P63/mmc Ta4AlC3(0001) on P21/c Pt5Se4(001) / r2SCAN+rVV10 / work per unit area to separate the interface into two free surfaces: 3.00 J/m2 / minimum atom–atom distance between film and substrate: 2.57 Å / V$_{CPD}$: -0.481 eV
holmium monotelluride (100) on a copper(111) substrate / r2SCAN+rVV10 / work per unit area to separate the interface into two free surfaces: 1.68 J/m2 / minimum atom–atom distance between film and substrate: 2.70 Å / V$_{CPD}$: -1.60 eV
I-42d CdSnP2(110) on Fddd Ag2SeO4(011) / r2SCAN+rVV10 / work per unit area to separate the interface into two free surfaces: 1.09 J/m2 / minimum atom–atom distance between film and substrate: 2.13 Å / interface dipole (ID): -0.129 eV
tantalum trisulfide (10-2) on a HfRu(100) substrate / r2SCAN+rVV10 / work per unit area to separate the interface into two free surfaces: 3.53 J/m2 / minimum atom–atom distance between film and substrate: 2.53 Å / V$_{CPD}$: 1.10 eV
tantalum(110) on a calcium pyrovanadate (001) substrate / r2SCAN+rVV10 (remark: this method failed a lab check: work of separation) / work per unit area to separate the interface into two free surfaces: 2.33 J/m2
sodium(110) on a scandium monotelluride (10-11) substrate / r2SCAN+rVV10 / work per unit area to separate the interface into two free surfaces: 0.805 J/m2 / minimum atom–atom distance between film and substrate: 3.08 Å / V$_{CPD}$: -1.10 eV
Pnma TiSi(210) on Fd-3m ScNi2(100) / r2SCAN+rVV10 / work per unit area to separate the interface into two free surfaces: 3.56 J/m2 / minimum atom–atom distance between film and substrate: 2.31 Å / V$_{CPD}$: 0.117 eV
molybdenum disilicide (001) on a tantalum pentoxide (110) substrate / r2SCAN+rVV10 (remark: this method failed a lab check: work of separation) / work per unit area to separate the interface into two free surfaces: 1.27 J/m2
NaTlO$_2$(10-14) on a Si$_2$CN$_4$(100) substrate / r2SCAN+rVV10 / work per unit area to separate the interface into two free surfaces: 1.56 J/m2 / minimum atom–atom distance between film and substrate: 1.66 Å / interface dipole (ID): -2.78 eV
P6/mmm YSi2(10-10) on Pnma PtSi(011), fit 4 / r2SCAN+rVV10 / work per unit area to separate the interface into two free surfaces: 1.74 J/m2 / minimum atom–atom distance between film and substrate: 2.31 Å / V$_{CPD}$: -0.362 eV
indium monoselenide (0001) [P-6m2] on a rhombohedral alumina(0001) substrate / r2SCAN+rVV10 / work per unit area to separate the interface into two free surfaces: 0.371 J/m2 / minimum atom–atom distance between film and substrate: 2.79 Å / interface dipole (ID): -0.294 eV
cobalt disilicide (110) on a lutetium tantalate (010) substrate / r2SCAN+rVV10 (remark: this method failed a lab check: work of separation) / work per unit area to separate the interface into two free surfaces: 0.682 J/m2